Simulation summary

crystal & system & theory & remark & vertical emission energy for radiative capture of a hole by the defect in charge state +2 [eV] & vertical excitation energy from the VBM to the defect level, initial charge state +3 [eV] \\
\hline
monoclinic HfO2 & iron interstitial, spin magnetic moments of 3 and 4 μB in charge states +3 and +2, respectively & HISS & a lower electronic state was found; the host also self-traps holes; such values missed their lab check & 0.67 & 3.66 \\